DFT results

InFe2Ti (P4/mmm, tetragonal) / rVV10 / E_f 0.00 eV/atom
Zr2CoSi3 (P63/mmc) / revTPSS (remark: doubtful: it includes the strain energy of another functional's geometry) / E_f -0.85 eV/atom
ZrMgNa2SeS3 (P1, triclinic) / GGA-PBEsol / E_f -1.42 eV/atom
Mg2SnHg2Te5 (R3m) / HSE (remark: doubtful: it includes the strain energy of another functional's geometry) / E_f -0.45 eV/atom
Cr3W2 (C2/m) / PET-OMat-S (machine-learned potential) / E_f 0.09 eV/atom
Al2Sr2O5 (Immm, orthorhombic) / HSE / E_f -2.80 eV/atom
Sb2B3N3P2 (R3m) / rev-vdW-DF2 / E_f 0.13 eV/atom
PbTiH4 (R-3m) / HSE / E_f 0.09 eV/atom
Mo3Si4C7 (R3m, rhombohedral) / GGA-PBEsol / E_f 0.14 eV/atom
Mg3Cd2ZnS6 (P3m1) / HSE / E_f -1.17 eV/atom
Ni4Co5Al (P3m1, trigonal) / GGA-PBEsol / E_f -0.03 eV/atom
ordered Hf0.5Ti0.5SSe (P-3m1, trigonal) / r2SCAN+D3(BJ) / E_f -1.52 eV/atom
C22F14 (tetradecafluoropentacene) (C2/m, monoclinic) / rVV10 / E_f -0.63 eV/atom
FeWV (P4/nmm, tetragonal) / GGA-PBEsol / E_f -0.06 eV/atom
RhTaBaO6 (P312, trigonal) / SCAN+rVV10 / E_f -2.30 eV/atom
FeCa2O3Cl (P4/nmm, tetragonal) / rev-vdW-DF2 / E_f -2.45 eV/atom
ZnPt3Sb2 (Cmcm, orthorhombic) / MACE-MPA-0 (machine-learned potential) / E_f -0.43 eV/atom
SnHgCu2S2Se2 (C2, monoclinic) / GAM / E_f -0.18 eV/atom
Y6P2SbAs3 (Cm) / HSE (remark: doubtful: it includes the strain energy of another functional's geometry) / E_f -1.74 eV/atom
CoFe2Mn (I4/mmm, tetragonal) / SevenNet-l3i5 (machine-learned potential) / E_f -0.03 eV/atom
NbTiSe4 (C2/m, monoclinic) / DFT-LDA (remark: doubtful: it includes the strain energy of another functional's geometry) / E_f -0.80 eV/atom
MoW2Se4Te2 (P3m1) / HSE (remark: doubtful: it includes the strain energy of another functional's geometry) / E_f -0.50 eV/atom
C26H10N4Se4 (P-1, triclinic) / SevenNet-0+D3(BJ) (machine-learned potential) / E_f 0.16 eV/atom
HgCaBaP2 (P1, triclinic), P1 ordering, 50% unlike pairs / GGA-PBEsol / E_f -0.83 eV/atom